Simulation summary

formula, case, method, remark, result
"slab model of the tetragonal HfO2 (112) surface (P42/nmc, free-standing, 3 cation layers)", "indices defined for lattice constants 3.6, 3.6, 5.2 Å, nothing adsorbed, not allowed to lower its symmetry", r²SCAN+rVV10, not checked against measurements; keeps its phase only while its symmetry is held, "mean cation Bader charge in cation layer 1 (counted from the surface, mean of both faces) 2.58 e; mean cation Bader charge in cation layer 2 (counted from the surface, mean of both faces) 2.60 e"
"slab model of the tetragonal ZrO2 (112) surface (P42/nmc, free-standing, 8 cation layers)", "indices based on a 3.6 × 3.6 × 5.2 Å unit cell, 2×1 in-plane supercell, no adsorbates", r²SCAN+rVV10, not checked against measurements; it may have no barrier to the lower form; only metastable, "mean cation Bader charge in cation layer 1 (counted from the surface, mean of both faces) 2.60 e; mean cation Bader charge in cation layer 2 (counted from the surface, mean of both faces) 2.66 e; mean cation Bader charge in cation layer 3 (counted from the surface, mean of both faces) 2.69 e; mean cation Bader charge in cation layer 4 (counted from the surface, mean of both faces) 2.69 e"
unsupported 2-cation-layer Hf0.5Zr0.5O2 (001) slab cleaved from the centrosymmetric orthorhombic Pbcn phase, "indexed with a = 5.0 Å, b = 5.7 Å, c = 5.2 Å, alternating Hf/Zr layers, no adsorbates", r²SCAN+rVV10, "not checked against measurements; the film left that phase as it relaxed, and what it became depends on the search", "mean cation Bader charge in cation layer 1 (counted from the surface, mean of both faces) 2.60 e"
free-standing wurtzite (P6_3mc) AlN(0001) slab with 6 cation layers, "(2×2) surface cell of 33 Å², Cl⁻ added to the positive face and H⁺ to the negative face, 4 of each", r²SCAN+rVV10, not checked against measurements, mean cation Bader charge in cation layer 1 (counted from the polarization's positive face) 2.44 e; mean cation Bader charge in cation layer 2 (counted from the polarization's positive face) 2.41 e; mean cation Bader charge in cation layer 3 (counted from the polarization's positive face) 2.41 e; mean cation Bader charge in cation layer 4 (counted from the polarization's positive face) 2.41 e; mean cation Bader charge in cation layer 5 (counted from the polarization's positive face) 2.41 e; mean cation Bader charge in cation layer 6 (counted from the polarization's positive face) 2.41 e